Simulation summary

DFT (r2SCAN) predicts that the Nb_Sc defect (9-fold site) in SbSc₅Si₂ (space group Fmmm) (1 out of 20) has a D(E) averaged from about 0.4 eV below to about 0.4 eV above EF of 1.063 states/eV per atom. BEEF-vdW predicts that the Si_P defect (next to 5 Nb and 1 Ta) in As₃Nb₄P₃Ta₂ (space group Cm) (1 out of 9) has a D(E) averaged from about 0.4 eV below to about 0.4 eV above EF of 0.320 states/eV per atom. DFT (PBEsol) predicts that the Ga_Si defect (next to 4 Ge, 1 Mo, 1 Si and 4 W) in GeMoSi₃W (space group P4mm) (1 out of 12) has a D(E) averaged from about 0.4 eV below to about 0.4 eV above EF of 0.216 states/eV per atom. DFT (LDA) predicts that MnSiSr (space group P4/nmm) has a D(E) averaged from about 0.4 eV below to about 0.4 eV above EF of 0.812 states/eV per atom, a spin polarisation of the electronic states near the Fermi level of -20.01 % and a largest atomic spin magnetic moment of 2.058 Bohr magnetons. DFT (LDA) gives Co₄NiSi₁₀ (space group I4/mmm) a D(E) averaged from about 0.4 eV below to about 0.4 eV above EF of 0.298 states/eV per atom. DFT (r2SCAN) gives Co₇CuNi₂ (space group P3m1) a D(E) averaged from about 0.4 eV below to about 0.4 eV above EF of 0.723 states/eV per atom, a spin polarisation of the electronic states near the Fermi level of -63.97 % and a largest atomic spin magnetic moment of 1.857 Bohr magnetons. AM05 predicts that the Ag_Ni defect in NiV (space group P4/nmm) (1 out of 16) has a D(E) averaged from about 0.4 eV below to about 0.4 eV above EF of 1.006 states/eV per atom. r²SCAN+D3(BJ) predicts that AgF₁₂NbTa (space group P1) has a D(E) averaged from about 0.4 eV below to about 0.4 eV above EF of 0.197 states/eV per atom and an alloy formation enthalpy from the P1̄ parent compounds Ta₂AgF₁₂ and Nb₂AgF₁₂ of -0.089 meV/atom. mBEEF gives the neutral Scᵢ defect in OSc₃Zr (space group Pm3̄m) (35-site supercell) a D(E) averaged from about 0.4 eV below to about 0.4 eV above EF of 1.068 states/eV per atom. rVV10 predicts that Bi substituting for Sn in SrMgAlSn2 (space group I-4m2) (1 in 10) has a D(E) averaged from about 0.4 eV below to about 0.4 eV above EF of 0.370 states/eV per atom. DFT (PBEsol) gives Ga₄MoVZr (space group I4̄m2) a D(E) averaged from about 0.4 eV below to about 0.4 eV above EF of 0.525 states/eV per atom, a G_VRH of 90.65 GPa, a Hill Young's modulus EH of 227.9 GPa, a frequency of the highest optical mode at Γ in the computed cell of 303.0 cm^-1, an alloy formation enthalpy from the I4/mmm parent compounds ZrV₂Ga₄ and ZrMo₂Ga₄ of -11.87 meV/atom and a Poisson's ratio νH in the Hill approximation of 0.257. DFT (LDA) predicts that CoIn₅Sc (space group P4/mmm) has a D(E) averaged from about 0.4 eV below to about 0.4 eV above EF of 0.443 states/eV per atom. vdW-DF2 predicts that Ni substituting for Co in Fe2CoPd9 (space group P4/mmm) (1 in 4) has a D(E) averaged from about 0.4 eV below to about 0.4 eV above EF of 1.151 states/eV per atom, a spin polarisation of the electronic states near the Fermi level of -50.57 %, a total magnetization of the cell of 43.09 Bohr magnetons and a largest atomic spin magnetic moment of 3.130 Bohr magnetons. DFT (r2SCAN) gives the Mo_W defect (next to 8 W) in V₃W₅ (space group Im3̄m) (1 out of 20) a D(E) averaged from about 0.4 eV below to about 0.4 eV above EF of 0.625 states/eV per atom. DFT (r2SCAN) predicts that the neutral V_In defect in Co₂InNi₂Sb (space group P6̄m2) (36-site supercell) (remark: not the ground state) has a D(E) averaged from about 0.4 eV below to about 0.4 eV above EF of 0.679 states/eV per atom, a spin polarisation of the electronic states near the Fermi level of -43.92 % and a largest atomic spin magnetic moment of 1.666 Bohr magnetons. DFT (LDA) predicts that the Re_W defect (site 3 of 3) in AlTa₆W₅ (space group C2/m) (1 out of 10) has a D(E) averaged from about 0.4 eV below to about 0.4 eV above EF of 0.604 states/eV per atom. HISS predicts that the neutral V_Pt defect in Pd₃Pt₂ (space group I4/mmm) (25-site supercell) has a D(E) averaged from about 0.4 eV below to about 0.4 eV above EF of 1.050 states/eV per atom. rev-vdW-DF2 gives the Te_Se defect (site 1 of 2) in Pd₃Se₄ (space group R3̄m) (1 out of 16) a D(E) averaged from about 0.4 eV below to about 0.4 eV above EF of 0.406 states/eV per atom. DFT (r2SCAN) predicts that N₅NbTi₂Zr₂ (space group R3m) has a D(E) averaged from about 0.4 eV below to about 0.4 eV above EF of 0.390 states/eV per atom. TASK gives Ti2MnSe6 (space group C2/m) a D(E) averaged from about 0.4 eV below to about 0.4 eV above EF of 0.235 states/eV per atom, a spin polarisation of the electronic states near the Fermi level of 62.85 % and a largest atomic spin magnetic moment of 3.666 Bohr magnetons. hybrid DFT (HSE06) gives the Na_Zr defect (site 1 of 4) in Te₆Zr₅ (space group P3̄m1) (1 out of 15) a D(E) averaged from about 0.4 eV below to about 0.4 eV above EF of 0.479 states/eV per atom. DFT (PBEsol) predicts that the Mg_Ga defect (site 1 of 3) in FeGa (space group R3̄m) (1 out of 13) has a D(E) averaged from about 0.4 eV below to about 0.4 eV above EF of 0.743 states/eV per atom, a spin polarisation of the electronic states near the Fermi level of -31.17 %, a total magnetization of the cell of 23.18 Bohr magnetons and a largest atomic spin magnetic moment of 2.084 Bohr magnetons. DFT (LDA) predicts that the Cl_N defect (site 4 of 4) in Hf₅N₆Ti (space group P2/m) (1 out of 12) has a D(E) averaged from about 0.4 eV below to about 0.4 eV above EF of 0.341 states/eV per atom. DFT (LDA) gives the Sn_Al defect (site 4 of 5) in Al₅As₃InP₃ (space group P3m1) (dopant: Sn, 6.67%) a D(E) averaged from about 0.4 eV below to about 0.4 eV above EF of 0.270 states/eV per atom. DFT (r2SCAN) gives CoRu₃Y₂ (space group R3̄m) a D(E) averaged from about 0.4 eV below to about 0.4 eV above EF of 0.856 states/eV per atom, a spin polarisation of the electronic states near the Fermi level of -21.32 % and a largest atomic spin magnetic moment of 1.554 Bohr magnetons. hybrid DFT (HSE06) predicts that a neutral Cu-on-Pt antisite (next to 4 Hf and 8 Pt) in HfPt6Cu (space group P4/mmm) (32-atom cell) has a D(E) averaged from about 0.4 eV below to about 0.4 eV above EF of 0.588 states/eV per atom. DFT (LDA) predicts that the Zr_Np defect in NpSi₂ (space group C2/c) (1 out of 8) has a D(E) averaged from about 0.4 eV below to about 0.4 eV above EF of 1.709 states/eV per atom, a spin polarisation of the electronic states near the Fermi level of 9.69 %, a total magnetization of the cell of 3.666 Bohr magnetons and a largest atomic spin magnetic moment of 3.234 Bohr magnetons. hybrid DFT (HSE06) predicts that the neutral V_Sc defect (14-fold site) in Au₃GeSc₄ (space group R3̄m) (32-site supercell) has a D(E) averaged from about 0.4 eV below to about 0.4 eV above EF of 0.445 states/eV per atom. DFT (r2SCAN) gives Hf substituting for Ca (15-fold site) in Ca3Cu8Ga3 (space group P-1) (1 in 6) a D(E) averaged from about 0.4 eV below to about 0.4 eV above EF of 0.409 states/eV per atom. hybrid DFT (HSE06) gives CuNi₄Ti (space group F4̄3m) a D(E) averaged from about 0.4 eV below to about 0.4 eV above EF of 0.427 states/eV per atom. DFT (LDA) gives In substituting for Mg in MgLa2Cu4Si3 (space group P-4m2) (1 in 4) a D(E) averaged from about 0.4 eV below to about 0.4 eV above EF of 0.399 states/eV per atom. hybrid DFT (HSE06) gives 6R-TaSe2 (space group R3m) a D(E) averaged from about 0.4 eV below to about 0.4 eV above EF of 0.459 states/eV per atom.